Relaxed structures from a DFT study of Ca on Ga's site next to interstitial H in Ga2O3 (C2/m)

They can include metastable forms and reference structures, such as a clean host or a free molecule. Learned potentials proposed many of the starting structures, and made any amorphous part.

A periodic cell (CaGa67HO102, charge +1, net moment 1 μB), relaxed in HSE06:
171
Lattice="-3.3664 -4.563 -11.2802 -1.3865 -12.168 5.6401 -10.8923 6.084 -5.6401" pbc="T T T"
Ga -13.551 1.512 -15.258
O -13.08 -4.577 -13.492
O -13.088 -1.523 -13.493
O -13.074 1.533 -13.49
Ga -10.184 -0.009 -12.954
Ga -10.209 -3.057 -12.94
O -9.216 -4.581 -12.653
O -9.219 -1.54 -12.637
Ga -13.445 -6.089 -12.333
Ga -13.419 -3.047 -12.343
Ga -13.39 0.005 -12.333
O -11.56 -3.042 -11.652
O -11.526 0.003 -11.652
O -11.548 -6.11 -11.647
O -5.409 -4.578 -11.613
O -7.459 -6.096 -10.964
O -13.629 -7.623 -10.927
O -13.619 -4.57 -10.935
O -7.473 -3.078 -10.889
O -13.597 -1.516 -10.927
Ga -11.754 -10.68 -10.265
Ga -11.764 -4.541 -10.252
Ga -11.77 -7.615 -10.236
Ga -5.547 -6.112 -10.247
Ga -5.585 -3.062 -10.22
Ga -11.726 -1.512 -10.231
Ga -11.712 1.529 -10.228
O -9.859 -4.521 -9.968
Ga -8.872 -9.187 -9.876
O -3.657 -6.092 -9.893
O -9.818 -1.515 -9.903
O -9.8 1.519 -9.929
O -9.812 -7.625 -9.817
Ga -8.908 -6.049 -9.841
Ga -8.838 -3.029 -9.605
Ga -8.835 -0.001 -9.597
O -12.061 -12.185 -9.08
O -12.099 -9.165 -9.125
O -12.103 -6.063 -9.124
O -12.077 -3.03 -9.077
O -5.909 -1.547 -9.059
O -12.055 0.01 -9.075
O -12.029 3.058 -9.074
O -5.935 -7.61 -9.04
O -5.952 -4.618 -9.014
H -7.316 -5.326 -8.404
O -8.298 -9.439 -8.076
O -8.167 -5.751 -8.119
O -8.377 -12.231 -7.814
O -8.385 -2.993 -7.83
O -8.35 0.021 -7.838
Ga -5.469 -13.694 -7.293
Ga -5.433 -10.66 -7.295
Ga -11.685 -9.148 -7.342
Ga -5.353 -7.604 -7.276
Ga -11.706 -6.062 -7.337
Ga -11.607 -3.037 -7.304
Ga -5.456 -1.509 -7.287
Ga -11.601 0.004 -7.299
Ga -11.577 3.043 -7.302
Ga -5.37 -4.54 -7.247
O -10.582 -10.624 -7.064
O -10.803 -7.6 -7.12
O -10.617 -4.58 -7.059
O -4.462 -12.182 -7.022
O -4.423 -9.154 -7.03
O -4.4 -6.065 -7.015
O -4.431 -3.009 -7.004
O -10.619 -1.516 -7.003
O -10.606 1.519 -7.006
O -10.604 4.566 -7.006
Ca -8.689 -7.565 -6.783
Ga -8.693 -13.748 -6.668
Ga -2.529 -3.032 -6.678
Ga -8.703 -1.473 -6.674
Ga -8.689 1.539 -6.684
Ga -8.706 -10.79 -6.563
Ga -8.741 -4.434 -6.592
O -6.803 -13.714 -5.985
O -6.789 -10.674 -6.021
O -12.95 -9.144 -5.986
O -12.969 -6.053 -5.98
O -6.777 -4.528 -6.026
O -6.798 -1.512 -5.999
O -6.794 1.525 -6.004
O -6.626 -7.603 -5.937
O -8.821 -9.285 -5.258
O -8.827 -5.898 -5.257
O -2.7 -4.561 -5.284
O -8.867 -2.982 -5.257
O -2.696 -1.513 -5.278
O -8.853 0.012 -5.275
O -8.85 3.038 -5.285
O -8.855 -12.231 -5.234
Ga -6.94 -12.195 -4.564
Ga -6.936 -9.13 -4.596
Ga -13.072 -7.592 -4.592
Ga -6.933 -6.076 -4.602
Ga -6.938 -3.026 -4.598
Ga -6.956 0.006 -4.595
Ga -6.96 3.032 -4.6
O -5.035 -12.188 -4.268
O -5.027 -9.144 -4.254
O -11.135 -7.593 -4.314
O -5.026 -6.075 -4.253
O -11.202 -4.536 -4.281
O -5.028 -3.037 -4.269
O -11.214 -1.495 -4.256
O -5.044 -0.003 -4.267
O -11.187 1.527 -4.259
O -5.065 -15.235 -4.241
Ga -4.064 -13.713 -3.97
Ga -4.049 -10.665 -3.971
Ga -10.179 -9.138 -3.998
Ga -4.053 -7.611 -3.994
Ga -10.189 -6.044 -3.994
Ga -4.038 -4.56 -3.995
Ga -10.228 -3.017 -3.969
Ga -4.042 -1.515 -3.998
Ga -10.194 0.007 -3.979
Ga -10.178 3.039 -3.984
O -7.258 -10.664 -3.433
O -7.323 -7.598 -3.446
O -7.262 -4.541 -3.45
O -7.293 -1.52 -3.444
O -7.298 1.515 -3.435
O -3.57 -13.685 -2.204
O -3.591 -10.654 -2.196
O -9.748 -9.125 -2.217
O -3.594 -7.611 -2.212
O -9.743 -6.071 -2.217
O -3.565 -4.562 -2.228
O -9.738 -3.042 -2.209
O -3.572 -1.525 -2.227
O -3.59 1.491 -2.199
Ga -6.831 -10.637 -1.655
Ga -6.843 -7.592 -1.672
Ga -6.846 -4.554 -1.682
Ga -6.854 -1.529 -1.678
O -5.849 -12.163 -1.364
O -5.853 -9.11 -1.37
O -5.847 -6.069 -1.377
O -12.002 -4.561 -1.363
O -5.849 -3.04 -1.327
Ga -10.077 -7.603 -1.075
Ga -3.921 -6.093 -1.088
Ga -10.086 -4.562 -1.058
Ga -3.908 -3.045 -1.103
Ga -3.93 -0.021 -1.064
Ga -3.947 -12.167 -1.032
Ga -3.942 -9.127 -1.046
O -2.055 -9.115 -0.362
O -8.198 -7.61 -0.384
O -2.05 -6.076 -0.356
O -8.18 -4.557 -0.374
O -2.033 -3.04 -0.355
O -10.255 -6.097 0.34
O -4.077 -4.551 0.295
O -4.112 -10.632 0.372
O -4.108 -7.588 0.373
Ga -2.23 -7.598 1.044
Ga -2.195 -4.558 1.046
Ga -2.225 -10.636 1.056
O -6.475 -6.139 1.319
O -6.439 -9.135 1.381
Ga -5.45 -10.651 1.665
Ga -5.441 -7.627 1.685
O -2.532 -12.167 2.215
O -2.565 -9.113 2.212
O -2.593 -6.053 2.22
Ga -2.087 -12.168 3.991

A periodic cell (CaGa67HO102), relaxed in HSE06:
171
Lattice="-3.3664 -4.563 -11.2802 -1.3865 -12.168 5.6401 -10.8923 6.084 -5.6401" pbc="T T T"
Ga -13.536 1.519 -15.255
O -13.088 -4.576 -13.495
O -13.095 -1.525 -13.491
O -13.078 1.532 -13.482
Ga -10.214 -3.057 -12.942
Ga -10.197 -0.014 -12.949
O -9.219 -4.578 -12.656
O -9.225 -1.543 -12.643
Ga -13.451 -6.09 -12.331
Ga -13.436 -3.049 -12.342
Ga -13.403 0.002 -12.327
O -11.55 -6.103 -11.651
O -11.567 -3.043 -11.656
O -5.404 -4.573 -11.612
O -11.543 -0.008 -11.646
O -7.457 -6.084 -10.956
O -13.619 -7.619 -10.923
O -13.623 -4.568 -10.933
O -7.473 -3.074 -10.889
O -13.607 -1.522 -10.923
Ga -11.724 -10.673 -10.257
Ga -11.763 -4.543 -10.257
Ga -11.743 -7.622 -10.232
Ga -5.536 -6.106 -10.246
Ga -5.58 -3.05 -10.225
Ga -11.727 -1.511 -10.235
Ga -11.712 1.53 -10.227
O -9.857 -4.522 -9.97
O -3.644 -6.081 -9.896
O -9.815 -1.509 -9.909
O -9.809 1.52 -9.908
O -9.803 -7.635 -9.826
Ga -8.914 -6.06 -9.837
Ga -8.802 -9.2 -9.661
Ga -8.839 -3.027 -9.609
Ga -8.813 0.007 -9.629
O -12.066 -12.186 -9.08
O -12.1 -9.164 -9.118
O -12.099 -6.062 -9.125
O -12.072 -3.029 -9.08
O -5.91 -1.535 -9.069
O -12.065 0.009 -9.079
O -12.039 3.057 -9.07
O -5.902 -7.592 -9.048
O -5.943 -4.606 -9.015
H -7.314 -5.317 -8.412
O -8.16 -5.744 -8.119
O -8.217 -9.383 -7.975
O -8.351 0.022 -7.854
O -8.363 -12.234 -7.841
O -8.386 -2.994 -7.833
Ga -5.461 -13.693 -7.294
Ga -5.463 -10.658 -7.307
Ga -11.668 -9.155 -7.335
Ga -5.377 -7.608 -7.272
Ga -11.707 -6.061 -7.336
Ga -11.599 -3.036 -7.308
Ga -5.454 -1.504 -7.299
Ga -11.603 0.006 -7.306
Ga -11.583 3.043 -7.298
Ga -5.366 -4.538 -7.246
O -10.817 -7.594 -7.097
O -10.614 -4.58 -7.061
O -4.465 -12.178 -7.018
O -10.62 -10.647 -7.034
O -4.439 -9.155 -7.029
O -4.407 -6.069 -7.013
O -4.429 -3.003 -7.007
O -10.614 -1.513 -7.017
O -10.607 1.52 -7.011
O -10.604 4.564 -7.003
Ca -8.682 -7.598 -6.808
Ga -8.696 -13.715 -6.67
Ga -8.681 -10.69 -6.694
Ga -2.528 -3.029 -6.672
Ga -8.698 -1.471 -6.685
Ga -8.691 1.535 -6.692
Ga -8.733 -4.445 -6.595
O -6.798 -13.72 -5.991
O -6.77 -10.694 -5.991
O -12.953 -9.143 -5.981
O -12.971 -6.047 -5.976
O -6.771 -4.52 -6.024
O -6.794 -1.508 -6.006
O -6.796 1.522 -6.004
O -6.621 -7.581 -5.912
O -8.851 -12.21 -5.274
O -8.821 -5.895 -5.253
O -2.705 -4.557 -5.277
O -8.855 -2.988 -5.262
O -2.697 -1.509 -5.271
O -8.854 0.011 -5.283
O -8.85 3.037 -5.284
O -8.815 -9.275 -5.229
Ga -6.952 -12.172 -4.592
Ga -6.951 -9.13 -4.593
Ga -13.071 -7.596 -4.589
Ga -6.934 -6.079 -4.594
Ga -6.933 -3.03 -4.597
Ga -6.956 0.006 -4.602
Ga -6.964 3.034 -4.598
O -5.037 -12.189 -4.257
O -11.141 -7.597 -4.298
O -11.193 -4.546 -4.281
O -5.023 -3.032 -4.269
O -11.183 -1.515 -4.281
O -5.044 -0.001 -4.262
O -11.183 1.53 -4.272
O -5.056 -15.23 -4.238
O -5.034 -9.139 -4.242
O -5.023 -6.066 -4.245
Ga -4.056 -13.706 -3.968
Ga -4.06 -10.662 -3.971
Ga -10.174 -9.141 -3.995
Ga -4.059 -7.607 -3.985
Ga -10.181 -6.055 -3.996
Ga -4.036 -4.555 -3.975
Ga -10.209 -3.031 -3.97
Ga -4.04 -1.512 -3.984
Ga -10.201 0.005 -3.984
Ga -10.182 3.04 -3.983
O -7.294 -1.518 -3.45
O -7.262 -10.664 -3.421
O -7.324 -7.595 -3.433
O -7.252 -4.538 -3.436
O -7.303 1.512 -3.437
O -3.57 -13.681 -2.198
O -3.592 -10.651 -2.195
O -9.749 -9.123 -2.209
O -3.594 -7.604 -2.207
O -9.744 -6.075 -2.215
O -3.574 -4.555 -2.206
O -9.736 -3.044 -2.206
O -3.575 -1.523 -2.213
O -3.595 1.501 -2.194
Ga -6.829 -10.637 -1.651
Ga -6.84 -7.594 -1.667
Ga -6.828 -4.554 -1.66
Ga -6.857 -1.526 -1.682
O -5.847 -12.162 -1.355
O -5.85 -9.112 -1.363
O -5.841 -6.076 -1.382
O -11.993 -4.563 -1.36
O -5.848 -3.028 -1.336
Ga -10.074 -7.602 -1.067
Ga -3.927 -6.085 -1.056
Ga -10.076 -4.564 -1.052
Ga -3.919 -3.047 -1.065
Ga -3.931 -0.012 -1.058
Ga -3.948 -12.162 -1.027
Ga -3.937 -9.12 -1.045
O -2.045 -9.121 -0.366
O -8.193 -7.611 -0.379
O -2.047 -6.08 -0.369
O -8.181 -4.557 -0.375
O -2.033 -3.034 -0.352
O -10.243 -6.095 0.344
O -4.088 -4.553 0.338
O -4.11 -10.63 0.377
O -4.098 -7.601 0.369
Ga -2.205 -7.608 1.038
Ga -2.218 -10.641 1.057
Ga -2.21 -4.566 1.062
O -6.458 -6.127 1.313
O -6.443 -9.137 1.374
Ga -5.449 -10.646 1.671
Ga -5.445 -7.621 1.667
O -2.532 -12.169 2.219
O -2.545 -9.124 2.209
O -2.501 -6.096 2.189
Ga -2.082 -12.167 3.994

A periodic cell (CaGa67HO102, charge +1, net moment 1 μB), relaxed in DD-r2SCAN (26.5% exact exchange):
171
Lattice="-3.3153 -4.5262 -11.2031 -1.3831 -12.0698 5.6015 -10.7797 6.0349 -5.6015" pbc="T T T"
Ga -13.389 1.501 -15.152
O -12.923 -4.539 -13.398
O -12.932 -1.509 -13.399
O -12.918 1.523 -13.395
Ga -10.069 -0.009 -12.863
Ga -10.093 -3.031 -12.85
O -9.104 -4.544 -12.566
O -9.105 -1.527 -12.551
Ga -13.268 -3.022 -12.256
Ga -13.292 -6.04 -12.246
Ga -13.239 0.007 -12.246
O -11.413 -6.059 -11.56
O -11.427 -3.015 -11.567
O -11.393 0.004 -11.566
O -5.334 -4.541 -11.529
O -13.481 -7.56 -10.854
O -7.37 -6.045 -10.885
O -13.472 -4.532 -10.863
O -13.452 -1.503 -10.854
O -7.384 -3.054 -10.816
Ga -11.627 -10.595 -10.193
Ga -11.642 -7.553 -10.161
Ga -5.478 -6.062 -10.174
Ga -11.635 -4.501 -10.18
Ga -11.598 -1.498 -10.161
Ga -11.584 1.518 -10.155
Ga -5.511 -3.036 -10.148
O -9.75 -4.48 -9.895
O -9.691 1.508 -9.856
Ga -8.776 -9.113 -9.82
Ga -8.807 -5.998 -9.771
O -3.605 -6.042 -9.82
O -9.71 -1.5 -9.831
O -9.705 -7.562 -9.739
Ga -8.732 -3.001 -9.538
Ga -8.729 0.001 -9.528
O -11.977 -9.092 -9.06
O -11.98 -6.011 -9.06
O -11.94 -12.087 -9.015
O -5.872 -7.548 -8.974
O -5.876 -4.575 -8.951
O -11.955 -3.003 -9.012
O -5.843 -1.533 -8.995
O -11.932 0.011 -9.011
O -11.908 3.034 -9.009
H -7.228 -5.271 -8.35
O -8.072 -5.696 -8.061
O -8.199 -9.367 -8.027
O -8.275 -12.132 -7.759
O -8.281 -2.965 -7.776
O -8.247 0.022 -7.783
Ga -11.569 -9.079 -7.289
Ga -11.59 -6.008 -7.285
Ga -11.489 -3.01 -7.253
Ga -5.407 -13.583 -7.242
Ga -5.37 -10.576 -7.246
Ga -5.29 -7.542 -7.226
Ga -5.305 -4.5 -7.195
Ga -5.395 -1.493 -7.236
Ga -11.482 0.005 -7.247
Ga -11.459 3.019 -7.249
O -10.698 -7.539 -7.069
O -4.402 -12.086 -6.974
O -10.466 -10.539 -7.02
O -4.365 -9.081 -6.983
O -4.342 -6.015 -6.968
O -10.502 -4.541 -7.012
O -4.372 -2.979 -6.956
O -10.502 -1.503 -6.957
O -10.489 1.507 -6.959
O -10.488 4.529 -6.959
Ca -8.596 -7.5 -6.748
Ga -8.596 -13.637 -6.62
Ga -8.642 -4.398 -6.55
Ga -2.49 -3.005 -6.628
Ga -8.605 -1.46 -6.626
Ga -8.592 1.527 -6.637
Ga -8.613 -10.705 -6.514
O -6.711 -10.589 -5.977
O -6.698 -4.489 -5.982
O -6.719 -1.498 -5.952
O -6.715 1.513 -5.958
O -6.724 -13.603 -5.938
O -12.814 -9.071 -5.937
O -6.548 -7.541 -5.893
O -12.833 -6 -5.931
O -8.758 3.014 -5.252
O -8.763 -12.134 -5.199
O -8.73 -9.21 -5.227
O -8.735 -5.848 -5.223
O -2.667 -4.523 -5.249
O -8.774 -2.957 -5.224
O -2.663 -1.499 -5.242
O -8.761 0.013 -5.24
Ga -6.864 -9.055 -4.565
Ga -12.941 -7.53 -4.558
Ga -6.862 -6.027 -4.571
Ga -6.865 -3 -4.567
Ga -6.882 0.007 -4.562
Ga -6.886 3.008 -4.568
Ga -6.866 -12.095 -4.532
O -11.025 -7.53 -4.277
O -5.007 -15.11 -4.208
O -4.98 -12.088 -4.234
O -4.973 -9.07 -4.22
O -4.974 -6.025 -4.219
O -11.089 -4.498 -4.245
O -4.974 -3.011 -4.235
O -11.098 -1.483 -4.222
O -4.99 -0.003 -4.233
O -11.074 1.516 -4.224
Ga -10.07 -9.061 -3.97
Ga -4.003 -7.549 -3.965
Ga -10.079 -5.995 -3.965
Ga -3.987 -4.523 -3.964
Ga -3.991 -1.502 -3.967
Ga -10.067 3.016 -3.954
Ga -4.01 -13.6 -3.939
Ga -3.997 -10.578 -3.941
Ga -10.115 -2.992 -3.939
Ga -10.084 0.008 -3.949
O -7.191 -10.577 -3.409
O -7.254 -7.536 -3.421
O -7.194 -4.502 -3.426
O -7.224 -1.507 -3.418
O -7.229 1.504 -3.409
O -3.52 -13.571 -2.185
O -3.543 -10.566 -2.179
O -9.642 -9.051 -2.202
O -3.547 -7.549 -2.196
O -9.636 -6.021 -2.201
O -3.518 -4.524 -2.21
O -9.629 -3.018 -2.191
O -3.526 -1.511 -2.207
O -3.543 1.48 -2.182
Ga -6.778 -7.529 -1.659
Ga -6.784 -4.516 -1.671
Ga -6.79 -1.516 -1.665
Ga -6.767 -10.549 -1.643
O -5.788 -12.062 -1.356
O -5.791 -9.035 -1.362
O -5.786 -6.018 -1.367
O -11.881 -4.525 -1.355
O -5.788 -3.015 -1.315
Ga -9.976 -7.541 -1.066
Ga -3.877 -6.044 -1.078
Ga -3.865 -3.019 -1.092
Ga -3.887 -0.019 -1.052
Ga -3.906 -12.066 -1.021
Ga -3.899 -9.051 -1.036
Ga -9.984 -4.525 -1.048
O -2.03 -9.039 -0.353
O -8.116 -7.549 -0.376
O -8.095 -4.519 -0.364
O -2.025 -6.026 -0.348
O -2.009 -3.014 -0.346
O -10.16 -6.047 0.336
O -4.039 -4.513 0.293
O -4.075 -10.543 0.368
O -4.071 -7.525 0.368
Ga -2.208 -7.534 1.041
Ga -2.176 -4.522 1.043
Ga -2.205 -10.548 1.052
O -6.42 -6.093 1.314
O -6.381 -9.06 1.376
Ga -5.395 -10.564 1.657
Ga -5.385 -7.566 1.675
O -2.52 -12.067 2.203
O -2.551 -9.038 2.2
O -2.575 -6.005 2.206
Ga -2.078 -12.07 3.965

A periodic cell (CaGa67HO102), relaxed in DD-r2SCAN (26.5% exact exchange):
171
Lattice="-3.3153 -4.5262 -11.2031 -1.3831 -12.0698 5.6015 -10.7797 6.0349 -5.6015" pbc="T T T"
Ga -13.375 1.507 -15.149
O -12.932 -4.539 -13.401
O -12.94 -1.512 -13.397
O -12.924 1.521 -13.388
Ga -10.099 -3.032 -12.852
Ga -10.082 -0.015 -12.859
O -9.108 -4.542 -12.569
O -9.112 -1.531 -12.557
Ga -13.286 -3.024 -12.256
Ga -13.301 -6.041 -12.244
Ga -13.253 0.002 -12.24
O -11.416 -6.053 -11.565
O -11.434 -3.017 -11.571
O -11.41 -0.007 -11.562
O -5.329 -4.536 -11.528
O -13.473 -7.557 -10.851
O -7.369 -6.034 -10.877
O -13.478 -4.53 -10.861
O -13.462 -1.51 -10.852
O -7.384 -3.05 -10.817
Ga -11.597 -10.587 -10.186
Ga -11.615 -7.561 -10.159
Ga -5.468 -6.055 -10.174
Ga -11.636 -4.505 -10.186
Ga -5.507 -3.024 -10.154
Ga -11.599 -1.498 -10.165
Ga -11.585 1.518 -10.156
O -9.749 -4.483 -9.898
O -9.696 -7.575 -9.75
Ga -8.814 -6.011 -9.768
O -3.593 -6.031 -9.825
O -9.707 -1.495 -9.838
O -9.701 1.508 -9.835
Ga -8.697 -9.127 -9.595
Ga -8.708 0.009 -9.561
Ga -8.733 -3 -9.543
O -11.979 -9.092 -9.054
O -11.976 -6.012 -9.062
O -11.945 -12.088 -9.016
O -5.839 -7.529 -8.984
O -5.868 -4.564 -8.953
O -11.95 -3.004 -9.016
O -5.845 -1.522 -9.005
O -11.944 0.009 -9.015
O -11.919 3.032 -9.005
H -7.227 -5.263 -8.358
O -8.066 -5.691 -8.062
O -8.111 -9.318 -7.923
O -8.26 -12.138 -7.785
O -8.283 -2.968 -7.781
O -8.249 0.022 -7.799
Ga -5.405 -10.572 -7.257
Ga -11.552 -9.085 -7.283
Ga -11.592 -6.008 -7.285
Ga -11.481 -3.01 -7.258
Ga -11.484 0.006 -7.255
Ga -5.4 -13.581 -7.243
Ga -5.317 -7.547 -7.223
Ga -5.302 -4.499 -7.194
Ga -5.395 -1.489 -7.248
Ga -11.466 3.019 -7.247
O -4.407 -12.079 -6.971
O -10.504 -10.563 -6.987
O -4.383 -9.081 -6.983
O -10.711 -7.533 -7.046
O -4.351 -6.02 -6.967
O -10.499 -4.542 -7.015
O -4.372 -2.975 -6.959
O -10.498 -1.501 -6.971
O -10.492 1.508 -6.964
O -10.489 4.527 -6.957
Ca -8.588 -7.536 -6.774
Ga -8.599 -13.605 -6.621
Ga -8.585 -10.606 -6.644
Ga -8.636 -4.41 -6.553
Ga -2.49 -3.004 -6.623
Ga -8.602 -1.46 -6.637
Ga -8.595 1.523 -6.645
O -6.693 -4.482 -5.98
O -6.717 -1.494 -5.96
O -6.718 1.51 -5.958
O -6.719 -13.61 -5.945
O -6.691 -10.61 -5.943
O -12.818 -9.07 -5.933
O -6.544 -7.521 -5.868
O -12.835 -5.997 -5.928
O -8.758 3.014 -5.251
O -8.76 -12.112 -5.24
O -8.725 -9.201 -5.198
O -8.73 -5.847 -5.22
O -2.674 -4.521 -5.243
O -8.763 -2.964 -5.229
O -2.664 -1.496 -5.235
O -8.763 0.013 -5.248
Ga -6.879 -12.074 -4.559
Ga -6.878 -9.056 -4.563
Ga -12.941 -7.534 -4.557
Ga -6.863 -6.03 -4.563
Ga -6.862 -3.005 -4.565
Ga -6.883 0.007 -4.569
Ga -6.89 3.01 -4.567
O -11.032 -7.535 -4.262
O -4.999 -15.106 -4.205
O -4.983 -12.091 -4.223
O -4.981 -9.065 -4.208
O -4.971 -6.016 -4.211
O -11.081 -4.509 -4.247
O -4.97 -3.007 -4.235
O -11.069 -1.503 -4.248
O -4.99 0 -4.228
O -11.07 1.518 -4.239
Ga -10.067 -9.066 -3.967
Ga -4.01 -7.545 -3.956
Ga -10.072 -6.007 -3.968
Ga -3.989 -1.499 -3.954
Ga -10.092 0.005 -3.954
Ga -10.072 3.016 -3.955
Ga -4.003 -13.595 -3.938
Ga -4.009 -10.576 -3.942
Ga -3.986 -4.517 -3.945
Ga -10.098 -3.007 -3.941
O -7.195 -10.577 -3.396
O -7.256 -7.534 -3.409
O -7.184 -4.501 -3.411
O -7.227 -1.505 -3.425
O -7.235 1.501 -3.411
O -3.521 -13.569 -2.18
O -3.544 -10.564 -2.179
O -9.644 -9.05 -2.194
O -3.548 -7.543 -2.191
O -9.638 -6.025 -2.2
O -3.528 -4.517 -2.19
O -9.63 -3.019 -2.189
O -3.531 -1.51 -2.194
O -3.548 1.489 -2.178
Ga -6.776 -7.532 -1.655
Ga -6.794 -1.513 -1.67
Ga -6.766 -10.549 -1.639
Ga -6.765 -4.517 -1.648
O -5.789 -9.038 -1.355
O -5.781 -6.027 -1.373
O -11.874 -4.525 -1.353
O -5.787 -12.062 -1.347
O -5.788 -3.002 -1.326
Ga -9.975 -7.541 -1.059
Ga -3.877 -3.022 -1.055
Ga -3.907 -12.062 -1.017
Ga -3.896 -9.045 -1.036
Ga -3.885 -6.037 -1.047
Ga -9.976 -4.527 -1.043
Ga -3.889 -0.01 -1.047
O -2.022 -9.046 -0.359
O -8.112 -7.55 -0.372
O -2.023 -6.03 -0.363
O -8.099 -4.52 -0.366
O -2.01 -3.009 -0.344
O -10.149 -6.045 0.339
O -4.052 -4.516 0.334
O -4.074 -10.543 0.372
O -4.061 -7.538 0.364
Ga -2.184 -7.547 1.031
Ga -2.199 -10.554 1.052
Ga -2.191 -4.528 1.055
O -6.4 -6.079 1.308
O -6.385 -9.061 1.369
Ga -5.395 -10.559 1.662
Ga -5.389 -7.559 1.658
O -2.52 -12.07 2.206
O -2.531 -9.05 2.195
O -2.484 -6.048 2.174
Ga -2.073 -12.069 3.967

A periodic cell (CaGa67HO102, charge +1, net moment 1 μB), relaxed in HSEsol:
171
Lattice="-3.3306 -4.5281 -11.1936 -1.3762 -12.0749 5.5968 -10.7897 6.0374 -5.5968" pbc="T T T"
Ga -13.404 1.506 -15.139
O -12.938 -4.541 -13.381
O -12.951 -1.509 -13.388
O -12.931 1.524 -13.383
Ga -10.087 -0.006 -12.853
Ga -10.115 -3.031 -12.842
O -9.124 -4.543 -12.561
O -9.127 -1.528 -12.544
Ga -13.313 -6.044 -12.229
Ga -13.284 -3.02 -12.242
Ga -13.258 0.009 -12.235
O -11.446 -3.018 -11.553
O -11.413 0.003 -11.551
O -11.426 -6.066 -11.543
O -5.35 -4.537 -11.517
O -7.384 -6.043 -10.884
O -13.491 -4.538 -10.853
O -13.496 -7.559 -10.848
O -7.401 -3.054 -10.809
O -13.47 -1.504 -10.844
Ga -11.633 -10.594 -10.184
Ga -11.64 -7.566 -10.151
Ga -5.487 -6.044 -10.173
Ga -11.649 -4.512 -10.17
Ga -11.614 -1.5 -10.15
Ga -5.527 -3.027 -10.141
Ga -11.599 1.517 -10.146
O -9.763 -4.491 -9.891
Ga -8.818 -6.011 -9.761
O -3.615 -6.036 -9.815
O -9.726 -1.501 -9.822
O -9.706 1.512 -9.849
Ga -8.732 -9.143 -9.71
O -9.692 -7.59 -9.688
Ga -8.751 -3.006 -9.53
Ga -8.739 0.003 -9.533
O -11.962 -12.091 -9.01
O -11.996 -9.094 -9.048
O -5.872 -7.519 -8.979
O -11.985 -6.027 -9.048
O -11.975 -3.009 -9.008
O -5.869 -1.529 -8.987
O -11.954 0.009 -8.996
O -11.932 3.034 -9.005
O -5.902 -4.567 -8.94
H -7.218 -5.237 -8.369
O -8.063 -5.688 -8.062
O -7.972 -9.43 -8.033
O -8.271 -12.155 -7.763
O -8.299 -2.97 -7.768
O -8.268 0.019 -7.779
Ga -11.564 -9.082 -7.279
Ga -11.586 -6.027 -7.272
Ga -11.498 -3.02 -7.253
Ga -11.468 3.024 -7.251
Ga -5.423 -13.582 -7.239
Ga -5.389 -10.562 -7.186
Ga -5.303 -7.536 -7.227
Ga -5.315 -4.496 -7.184
Ga -5.408 -1.491 -7.229
Ga -11.5 0.003 -7.233
O -4.419 -12.078 -6.981
O -10.472 -10.549 -7.02
O -4.374 -9.075 -6.978
O -10.68 -7.549 -7.037
O -4.351 -6.012 -6.961
O -10.514 -4.548 -7.009
O -10.5 4.536 -6.953
O -4.381 -2.976 -6.948
O -10.526 -1.507 -6.934
O -10.511 1.507 -6.942
Ca -8.557 -7.549 -6.823
Ga -8.611 -13.639 -6.609
Ga -8.597 -10.687 -6.57
Ga -8.653 -4.416 -6.552
Ga -2.495 -3.006 -6.624
Ga -8.622 -1.465 -6.623
Ga -8.608 1.528 -6.641
O -6.711 -4.487 -5.971
O -6.736 1.511 -5.95
O -6.734 -13.611 -5.93
O -6.711 -10.615 -5.923
O -12.822 -9.074 -5.931
O -6.551 -7.54 -5.883
O -12.842 -6.007 -5.925
O -6.736 -1.499 -5.946
O -8.732 -9.203 -5.251
O -8.742 -5.885 -5.252
O -8.776 3.013 -5.252
O -8.772 -12.131 -5.215
O -2.674 -4.525 -5.246
O -8.795 -2.962 -5.219
O -2.67 -1.5 -5.24
O -8.781 0.01 -5.237
Ga -6.881 -9.059 -4.555
Ga -12.949 -7.536 -4.555
Ga -6.876 -6.035 -4.575
Ga -6.883 -3.006 -4.559
Ga -6.898 0.005 -4.56
Ga -6.907 3.008 -4.563
Ga -6.885 -12.093 -4.524
O -11.038 -7.533 -4.265
O -5.014 -15.116 -4.202
O -4.99 -12.095 -4.227
O -4.984 -9.074 -4.211
O -4.984 -6.028 -4.211
O -11.098 -4.503 -4.249
O -4.987 -3.016 -4.227
O -11.141 -1.467 -4.194
O -5.003 -0.005 -4.232
O -11.105 1.513 -4.205
Ga -10.07 -9.063 -3.986
Ga -4.013 -7.551 -3.958
Ga -10.078 -6.001 -3.979
Ga -3.996 -4.526 -3.958
Ga -4.002 -1.505 -3.966
Ga -10.086 3.018 -3.951
Ga -4.015 -13.605 -3.936
Ga -4.008 -10.584 -3.934
Ga -10.14 -2.986 -3.936
Ga -10.095 0.013 -3.939
O -7.22 -10.577 -3.394
O -7.275 -7.541 -3.42
O -7.215 -4.512 -3.422
O -7.243 -1.509 -3.417
O -7.252 1.502 -3.408
O -3.518 -13.576 -2.183
O -3.54 -10.573 -2.176
O -9.65 -9.055 -2.208
O -3.545 -7.548 -2.187
O -9.637 -6.019 -2.208
O -3.515 -4.528 -2.204
O -9.638 -3.011 -2.191
O -3.527 -1.51 -2.208
O -3.542 1.482 -2.18
Ga -6.788 -7.534 -1.662
Ga -6.784 -4.518 -1.665
Ga -6.794 -1.514 -1.666
Ga -6.776 -10.553 -1.635
O -5.792 -12.066 -1.352
O -5.797 -9.038 -1.359
O -5.793 -6.025 -1.37
O -11.887 -4.518 -1.358
O -5.796 -3.012 -1.313
Ga -9.98 -7.541 -1.075
Ga -3.895 -6.04 -1.071
Ga -9.987 -4.525 -1.051
Ga -3.877 -3.017 -1.091
Ga -3.893 -0.016 -1.054
Ga -3.907 -12.075 -1.021
Ga -3.909 -9.06 -1.043
O -2.035 -9.047 -0.357
O -8.123 -7.554 -0.375
O -8.101 -4.517 -0.361
O -2.01 -3.007 -0.352
O -2.031 -6.032 -0.313
O -10.157 -6.044 0.328
O -4.042 -4.512 0.29
O -4.076 -10.548 0.365
O -4.075 -7.528 0.37
Ga -2.222 -7.566 1.003
Ga -2.19 -4.48 1.024
Ga -2.207 -10.563 1.05
O -6.412 -6.092 1.315
O -6.392 -9.074 1.368
Ga -5.399 -10.573 1.657
Ga -5.402 -7.578 1.671
O -2.528 -12.074 2.2
O -2.554 -9.039 2.191
O -2.661 -5.953 2.254
Ga -2.07 -12.069 3.96
